DFT results

DyHCl2 [P6_3/mmc], (0001) surface by r²SCAN+rVV10 -> surface energy 0.11 J/m²
P2Te3 [R-3m], (10-17) surface by r²SCAN+D4 -> surface energy 0.14 J/m²
CsCo3O6 [C2/m], (001) surface by r²SCAN -> surface energy 0.34 J/m²
Ca4PdO6 [R-3c], (12-32) surface by r²SCAN -> surface energy 1.30 J/m²
KNd(CO3)2 [Pmn2_1], (010) surface by r²SCAN -> surface energy 1.16 J/m²
SrAg4Si2 [Cmmm], (131) surface by r²SCAN -> surface energy 0.85 J/m²
Mg3HfIr4 [P4/mmm], (001) surface by r²SCAN -> surface energy 2.15 J/m²
Nb2Te [P4/nmm], (001) surface by r²SCAN+D4 -> surface energy 0.20 J/m²
SrNi2(AsO4)2 [R-3], (0001) surface by r²SCAN+U (remark: perhaps lowered by a distortion) -> surface energy 1.25 J/m²
Cu2BeSnS4 [I-42m], (001) surface by r²SCAN -> surface energy 0.52 J/m²
Zr3SiC2 [P63/mmc], (10-11) surface by r²SCAN -> surface energy 2.10 J/m²
MoAl4 [Cm], (021) surface by r²SCAN -> surface energy 1.54 J/m²
KLaNb2O7 [Amm2], (102) surface by r²SCAN+rVV10 -> surface energy 0.97 J/m²
Sc4Ni2C5 [Pmm2], (120) surface, no spin by r²SCAN -> surface energy 1.99 J/m²
HgZnTeS [R3m], (01-18) surface by r²SCAN+rVV10 -> surface energy 0.43 J/m²
Mn3Co4Al [I4/mmm], (105) surface by r²SCAN -> surface energy 2.53 J/m²
CuCd2GaS4 [I-42m], (101) surface by r²SCAN -> surface energy 0.52 J/m²
BaCd(CO3)2 [R-3], (10-14) surface by r²SCAN -> surface energy 0.40 J/m²
Zr12Tl3Sn [Pmmm], (013) surface by r²SCAN -> surface energy 1.69 J/m²
Fe2MoAl [Fm-3m], (311) surface by r²SCAN -> surface energy 2.66 J/m²
InAlBi2 [I-42d], (101) surface by r²SCAN -> surface energy 0.47 J/m²
CaCu2O2 [P41212], (210) surface by r²SCAN (remark: may be polar) -> surface energy 1.04 J/m²
LaNi4Pt [Cmmm], (110) surface by r²SCAN -> surface energy 1.91 J/m²
Nb6AlSn [Pm-3], (312) surface by r²SCAN -> surface energy 2.14 J/m²
Th5Rh2 [C2/c], (010) surface by r²SCAN -> surface energy 1.19 J/m²
Y2RuO6 [P2_1/c], (10-2) surface by r²SCAN -> surface energy 0.66 J/m²
LiRhTiO4 [Imma], (011) surface by r²SCAN -> surface energy 1.41 J/m²
MoCr2 [Fd-3m], (311) surface, spin polarisation off by r²SCAN+rVV10 -> surface energy 3.58 J/m²
HfSeS [P3m1], (01-13) surface by r²SCAN+rVV10 -> surface energy 0.51 J/m²
Hf6In2N [P-3m1], (10-10) surface by r²SCAN -> surface energy 1.58 J/m²
ZnTi4N3 [Cmcm], (190) surface by r²SCAN -> surface energy 1.65 J/m²
V2N [P-3m1], (01-12) surface by r²SCAN -> surface energy 2.59 J/m²